At the HSE06 hybrid DFT level, hafnium-site technetium in monoclinic HfO₂ (charge -1, spin 1, about C1 symmetry, nucleus: Hf with 7 O at 2.04 to 2.25 Å, 3.39 Å from the atom with the most spin) shows a site spin magnetisation (Voronoi-cell integration) of 0.001 electrons and a d-projected spin magnetization within the atom's PAW sphere of 0.001 electrons.